Calculated properties

compound, system, method, remark, change in band position relative to the Fermi level in cation plane 1 on introducing the defect [eV], change in band position relative to the Fermi level in cation plane 2 on introducing the defect [eV], change in band position relative to the Fermi level in cation plane 3 on introducing the defect [eV], change in band position relative to the Fermi level in cation plane 4 on introducing the defect [eV], change in band position relative to the Fermi level in cation plane 5 on introducing the defect [eV], change in band position relative to the Fermi level in cation plane 6 on introducing the defect [eV]
FE Hf₀.₅Zr₀.₅O₂(111) (Pca2_1) between (111)-oriented iridium plates with no voltage across them, "6 cation planes thick, ordered alloy, fcc Ir strained to fit the film, abrupt single-domain model, polarization counted from cubic fluorite, polarized from bottom to top, with one O vacancy just under cation plane 2 from the bottom (by its place in the cubic fluorite), on a site that is threefold in the bulk, one per 45 Å², neutral cell, planes counted from the interface that the polarization points away from", r²SCAN+rVV10, not checked against measurements; the defect may be spread over several sites, -0.12, -0.04, -0.24, -0.14, -0.08, -0.02